| compound | case | method | remark | outward kinetic energy left to the H once it has escaped (estimated after a recoil of 3.722 eV) [eV] | outward kinetic energy left to the H once it has escaped (estimated after a recoil of 5.222 eV) [eV] |
|---|---|---|---|---|---|
| surface obtained by adding 3.4 HCl units per nm² to clean Si(100) with p(2×2) dimer buckling | recoil ejection of H from the surface, H coordinated to 1 Si of the surface, topmost atom 0.52 Å higher, H kicked straight out along the normal, lateral cell area 1.18 nm², 0 K | r²SCAN molecular dynamics | not checked against measurements | 0.09 | 1.64 |